Simulation summary

Q: What does PBEsol on HSE06 geometries give for S_N–V_Al in wurtzite AlN (charge -1, spin 1/2, about C1 symmetry, nucleus: S with 3 Al at 2.21 to 2.24 Å, part of the defect, 3.0 Å from the atom with the most spin)?
A: The ³³S NQCC is 4.66 MHz and the atomic spin population (Voronoi partitioning) is 0.046 electrons.

Task: estimate the PBEsol on HSE06 geometries result for S_C–S_C in 4H-SiC (4H polytype, charge +1, spin 1/2, on the hexagonal site of C and the quasi-cubic site of C, about Cs symmetry, nucleus: S with 4 Si at 2.17 to 2.55 Å, part of the defect, 3.36 Å from the atom with the most spin).
Answer: ³³S NQCC 9.89 MHz and atomic spin population (Voronoi partitioning) 0.002 electrons

Task: estimate the r2SCAN on HSE06 geometries result for S_Si–S_Si in diamond cubic Si (space group Fd-3m) (charge +1, spin 1/2, about D3d symmetry, nucleus: S with 3 Si at 2.29 to 2.30 Å, part of the defect, 2.29 Å from the atom with the most spin, mean of 2 alike) (remark: probably depends on the cell's size; sensitive to the k-mesh).
Answer: ³³S NQCC 27.9 MHz and atomic spin population (Voronoi partitioning) 0.019 electrons

Task: estimate the PBEsol on HSE06 geometries result for S_O–V_O in monoclinic HfO2 (charge -1, spin 1/2, on the O site with 3 Hf at a mean 2.08 Å and the O site with 3 Hf at a mean 2.08 Å, about C1 symmetry, nucleus: S with 4 Hf at 2.37 to 3.03 Å and 1 O at 2.72 Å, part of the defect, 2.37 Å from the atom with the most spin) (remark: this charge is never the stable one).
Answer: ³³S NQCC -6.31 MHz and atomic spin population (Voronoi partitioning) 0.039 electrons